Computed values

Compound & Space group & System & Theory & Remark & Result \\
\hline
InSiS3 & P-31m & -1% biaxial strain in the (0001) plane & rVV10 & - & E_strained − E_unstrained 2.113 meV/atom; average in-plane stress (tensile positive) -1.486 GPa \\
strontium copper oxide (SrCu2O2) & I4_1/amd, No. 141 & under uniaxial strain of +0.8% in the [110] direction & DFT-r2SCAN & - & E_strained − E_unstrained 0.172 meV/atom; stress along the uniaxial loading direction (positive for tension) 0.467 GPa \\
cassiterite (stannic oxide) & - & under biaxial strain of -3% in the (110) plane, other dimensions fixed & DFT-r2SCAN & - & E_strained − E_unstrained 44.96 meV/atom; average in-plane stress (tensile positive) -20.71 GPa \\
LiCuGa2Se2S2 & C2 & +1.2% biaxial strain in the (010) plane & DFT-PBEsol & - & E_strained − E_unstrained 1.255 meV/atom; average in-plane stress (tensile positive) 0.811 GPa \\
K2CaIBr3 & Cm, No. 8 & under uniaxial strain of +1% in the [010] direction & DFT-r2SCAN & - & E_strained − E_unstrained 0.329 meV/atom; stress along the uniaxial loading direction (positive for tension) 0.301 GPa \\
L21 MnCo2Si & - & -1% (001) biaxial strain & PET-OMat-S (machine-learned potential) & - & E_strained − E_unstrained 1.664 meV/atom; average in-plane stress (tensile positive) -2.286 GPa \\
ordered InTa0.5Nb0.5O4 & P2, No. 3 & +1.5% (010) biaxial strain & PET-OMAD-S (machine-learned potential) & - & E_strained − E_unstrained 4.512 meV/atom; average in-plane stress (tensile positive) 3.985 GPa \\
tungstic oxide & P-42_1m, No. 113 & under biaxial strain of -2.25% in the (100) plane, other dimensions fixed & DFT-r2SCAN & doubtful: the cells may differ in a second way, such as a distortion that only some of them made, so their differences needn't come from the stated change & E_strained − E_unstrained 15.28 meV/atom \\
In5Al2P4As3 & R3m, No. 160 & +1.6% (0001) biaxial strain & PET-OMAD-S+D3(BJ) (machine-learned potential) & - & E_strained − E_unstrained 4.989 meV/atom; average in-plane stress (tensile positive) 2.056 GPa \\
ilmenite NiTiO3 & R-3 & +4.5% uniaxial strain along [1-100] & PET-OMat-S (machine-learned potential) & not the ground state & E_strained − E_unstrained 13.86 meV/atom; stress along the uniaxial loading direction (positive for tension) 9.563 GPa \\
Li3Ti3Ir3SnSi2 & Imm2, No. 44 & +1.5% (100) biaxial strain & PET-OMAD-S (machine-learned potential) & - & E_strained − E_unstrained 5.648 meV/atom; average in-plane stress (tensile positive) 4.284 GPa \\
GaAlB2N4 & R3m & +2% biaxial strain in the (0001) plane & PET-MAD-S 1.6 (machine-learned potential) & - & E_strained − E_unstrained 11.61 meV/atom; average in-plane stress (tensile positive) 10.70 GPa \\
Pb5SnS4Se2 & P-3m1, No. 164 & -1.2% (11-20) biaxial strain & SevenNet-l3i5 (machine-learned potential) & - & E_strained − E_unstrained 2.129 meV/atom; average in-plane stress (tensile positive) -1.041 GPa \\
tin germanide (SnGe5) & Imm2, No. 44 & +3% (010) biaxial strain & HSEsol & - & E_strained − E_unstrained 20.66 meV/atom; average in-plane stress (tensile positive) 4.344 GPa \\
zinc-blende gallium(III) arsenide & F-43m, No. 216 & under uniaxial strain of +4.5% in the [001] direction & DFT-r2SCAN & - & E_strained − E_unstrained 12.64 meV/atom; stress along the uniaxial loading direction (positive for tension) 4.136 GPa \\
lithium iridium selenide (LiIrSe2) & R-3m, No. 166 & -1.5% (11-20) biaxial strain & DFT (LDA) & - & E_strained − E_unstrained 2.780 meV/atom; average in-plane stress (tensile positive) -1.742 GPa \\
GaAlNP & P3m1, No. 156 & under uniaxial strain of -2.25% in the [11-20] direction & optB88-vdW & - & E_strained − E_unstrained 3.855 meV/atom; stress along the uniaxial loading direction (positive for tension) -3.565 GPa \\
tantalum(V) oxide & Pmmn, No. 59 & under uniaxial strain of +2% in the [001] direction & PET-MAD-S 1.6 (machine-learned potential) & - & E_strained − E_unstrained 5.148 meV/atom; stress along the uniaxial loading direction (positive for tension) 5.491 GPa \\
Mg2CdSe2Te & Cmc2_1, No. 36 & uniaxially strained by -3% along [100], zero transverse strain & PET-OMat-S (machine-learned potential) & - & E_strained − E_unstrained 5.379 meV/atom; stress along the uniaxial loading direction (positive for tension) -1.934 GPa \\
In2Ga2BAs5 & I-4m2 & +4.5% uniaxial strain along [110] & GAM & - & E_strained − E_unstrained 10.19 meV/atom; stress along the uniaxial loading direction (positive for tension) 3.128 GPa \\
LiZrRhSn & F-43m & -1.5% biaxial strain in the (001) plane & DFT-r2SCAN & - & E_strained − E_unstrained 5.192 meV/atom; average in-plane stress (tensile positive) -3.107 GPa \\
Sc4Se3SCl4 & Fmm2, No. 42 & +2% (001) biaxial strain & SevenNet-l3i5+D3(BJ) (machine-learned potential) & - & E_strained − E_unstrained 6.716 meV/atom; average in-plane stress (tensile positive) 2.193 GPa \\
gallium(II) oxide & Immm, No. 71 & +3% (001) biaxial strain & DFT-r2SCAN & - & E_strained − E_unstrained 19.19 meV/atom; average in-plane stress (tensile positive) 7.286 GPa \\
calcium metavanadate & C2/m, No. 12 & under uniaxial strain of +1% in the [001] direction & rev-vdW-DF2 & - & E_strained − E_unstrained 0.276 meV/atom; stress along the uniaxial loading direction (positive for tension) 0.609 GPa \\
CdZnSi2As4 & I-4 & +2% biaxial strain in the (100) plane & PET-MAD-S 1.6 (machine-learned potential) & - & E_strained − E_unstrained 5.452 meV/atom; average in-plane stress (tensile positive) 1.872 GPa \\
In2Ga4NP4As & P1, No. 1 & under biaxial strain of +1% in the (100) plane, other dimensions fixed & PET-OMAD-S+D3(BJ) (machine-learned potential) & - & E_strained − E_unstrained 2.342 meV/atom; average in-plane stress (tensile positive) 1.858 GPa \\
Ga3AlAs2Sb2 & R3m & +1% uniaxial strain along [1-100] & DFT-r2SCAN & - & E_strained − E_unstrained 0.747 meV/atom; stress along the uniaxial loading direction (positive for tension) 0.943 GPa \\
ordered MgSiP0.5Sb0.5As & C2, No. 5 & -3% (001) biaxial strain & MACE-MPA-0 (machine-learned potential) & - & E_strained − E_unstrained 13.56 meV/atom; average in-plane stress (tensile positive) -2.906 GPa \\
orthorhombic lanthanum yttriate & - & -2.4% (001) biaxial strain & PET-OMAD-S (machine-learned potential) & - & E_strained − E_unstrained 11.37 meV/atom; average in-plane stress (tensile positive) -5.224 GPa \\
ordered Mg0.5Cd0.5S & P-4m2, No. 115 & -1.2% (001) biaxial strain & PBEsol+D3(BJ) & - & E_strained − E_unstrained 0.933 meV/atom; average in-plane stress (tensile positive) -0.573 GPa \\
Zr3GeO8 & I-42m & +2% biaxial strain in the (110) plane & PET-MAD-S 1.6 (machine-learned potential) & - & E_strained − E_unstrained 9.778 meV/atom; average in-plane stress (tensile positive) 6.704 GPa \\
TiSnS4 & P3m1 & -2% biaxial strain in the (0001) plane & DFT (LDA) & - & E_strained − E_unstrained 8.993 meV/atom; average in-plane stress (tensile positive) -3.735 GPa \\